First-principles data

r2SCAN+rVV10 gives C14H13IN2O5 (Cc) a mh* along c of 5.1 mₑ and a mh* along b of 12 mₑ.
r2SCAN+U predicts that TiIn₂LiCl₆ (P1̄) has a hole mass 9° off [110] of 2.4 mₑ, a hole eff. mass (9° from ab-plane normal) of 4.5 mₑ and a hole mass 2° off [11̄0] of 39 mₑ.
r2SCAN meta-GGA predicts that Bi2PdAuO6 (P21/c) has an effective mass of holes at 10° to the a-axis of 2.7 mₑ, a mh* along b of 3.9 mₑ and a hole eff. mass (10° from ab-plane normal) of 8.6 mₑ.
r2SCAN+rVV10 gives CsKVS3 (C2/m) a mh* along b of 1.6 mₑ and a mh* along c of 36 mₑ.
r2SCAN meta-GGA predicts that Ir₂CaP₂ (P3₂21) has an in-plane (ab) hole effective mass of 1.1 mₑ and a mh* along c of 0.57 mₑ.
r2SCAN+rVV10 predicts that C7H6N2 (P21) has a mh* along b of 4.4 mₑ, a hole mass 7° off [101] of 8.1 mₑ and a hole mass 6° off [101̄] of 41 mₑ.
r2SCAN+U gives SrCoF4 (I4/mcm) an in-plane (ab) hole effective mass of 22 mₑ.
r2SCAN+rVV10 gives Sn₃Cs₂Sb₂S₁₀ (P2₁/c) a hole mass 4° off [101̄] of 5.8 mₑ, a mh* along b of 8.5 mₑ and a hole effective mass mh* at 26° from the (100) normal of 9.1 mₑ.
r2SCAN+rVV10 predicts that NaRhBr4 (C2/m) has a mh* along b of 0.68 mₑ and a hole mass 24° off [101] of 1.6 mₑ.
r2SCAN+rVV10 gives HfLi₂Cs₂Po₄ (C222) a mh* along b of 0.49 mₑ, a mh* along c of 0.66 mₑ and a mh* along a of 0.87 mₑ.
r2SCAN+rVV10 predicts that CH₆ClNO (Pbcm) has a mh* along c of 0.60 mₑ, a mh* along b of 5.5 mₑ and a mh* along a of 7.1 mₑ.
r2SCAN meta-GGA predicts that bismuth orthoarsenate (I4₁/amd) has an in-plane (ab) hole effective mass of 0.67 mₑ and a mh* along c of 5.5 mₑ.
r2SCAN+rVV10 gives CaSr₂I₆ (C2/m) a hole mass 20° off [101̄] of 0.50 mₑ, a mh* along b of 1.8 mₑ and a hole mass 22° off [101] of 1.9 mₑ.
r2SCAN+rVV10 gives C₁₁H₁₄Cl₂N₂Sn (P1̄) a hole mass 10° off [011̄] of 4.0 mₑ, an effective mass of holes at 24° to the a-axis of 6.6 mₑ and a hole mass 5° off [11̄1̄] of 12 mₑ.
r2SCAN meta-GGA gives GaCaSbO₅ (C2/c) a hole eff. mass (11° from ab-plane normal) of 1.6 mₑ, a mh* along b of 4.1 mₑ and an effective mass of holes at 11° to the a-axis of 6.4 mₑ.
r2SCAN meta-GGA gives ThCuLiSe₃ (Cmcm) a mh* along a of 0.56 mₑ, a mh* along c of 2.5 mₑ and a mh* along b of 2.9 mₑ.
r2SCAN meta-GGA gives monazite lanthanum(III) phosphate a mh* along b of 2.1 mₑ, an effective mass of holes at 8° to the a-axis of 5.7 mₑ and a hole eff. mass (8° from ab-plane normal) of 6.8 mₑ.
r2SCAN+rVV10 gives Cd₂Cs₂S₃ (C2/m) a mh* along b of 0.63 mₑ and a hole eff. mass (17° from ab-plane normal) of 3.8 mₑ.
r2SCAN meta-GGA predicts that MgNa₂GeSe₄ (I4̄2m) has an in-plane (ab) hole effective mass of 0.68 mₑ and a mh* along c of 3.6 mₑ.
r2SCAN meta-GGA predicts that AmCs₂F₆ (P3̄m1) has an in-plane (ab) hole effective mass of 32 mₑ.
r2SCAN meta-GGA predicts that TaLiSe₃ (C2) has a mh* along b of 0.69 mₑ, a hole mass 27° off [101] of 1.2 mₑ and a hole mass 12° off [101̄] of 1.9 mₑ.
r2SCAN meta-GGA gives germanium oxide (Pna2₁) a mh* along c of 4.9 mₑ, a mh* along b of 5.7 mₑ and a mh* along a of 14 mₑ.
r2SCAN meta-GGA gives LiRbN₂H₄S₂O₆ (P1̄) a hole mass 23° off [101] of 16 mₑ and a hole mass 14° off [111̄] of 27 mₑ.
r2SCAN+rVV10 predicts that PbTlI₂Br (Cmcm) has a mh* along a of 0.71 mₑ, a mh* along b of 0.74 mₑ and a mh* along c of 0.77 mₑ.